{"compound": "hydroxylated monoclinic HfO2(-111), with 2.3 terminal OH and 2.3 bridging OH per nm²", "system": "C atom (in C6H15O3Ti; bonded to 3 H and C; one of 4 alike) of the adsorbed product of the step O-Ti(OiPr)3* + H2O → O-Ti(OH)(OiPr)2* + iPrOH (earlier: Ti(OiPr)4 binds at O-H and loses OiPr as iPrOH), coverage 0.76 per nm²", "method": "r²SCAN+rVV10", "remark": "the product may have lower forms", "r(C-H) [angstrom]": 1.09, "d(C–C) [angstrom]": 1.52, "height relative to the topmost heavy atom of the surface before adsorption [angstrom]": 2.0}
{"compound": "α-cristobalite SiO2(101) with 2.4 OSiMe3 and 2.4 OH per nm²", "system": "C atom (in a molecule with no bond to the surface; bonded to 2 H, C and P) of intact adsorbed BuPO3H2, coverage 0.61 per nm²", "method": "r²SCAN+rVV10", "remark": "one of several forms of this termination", "r(C-H) [angstrom]": 1.09, "d(C–C) [angstrom]": 1.53, "r(C-P) [angstrom]": 1.79, "height relative to the topmost heavy atom of the surface before adsorption [angstrom]": 0.8}